Calculations on randomly placed Al vacancies in AlRu (Pm-3m) (defect concentration 24% on the Al sublattice, 11.8 per 100 sites overall, FM starting configuration) with r2SCAN on PBEsol geometries (remark: this functional tends to overestimate metals' moments; relaxed without spin) yield a mean absolute local magnetic moment of 0.06 μ_B and a maximum absolute atomic magnetic moment of 0.82 μ_B.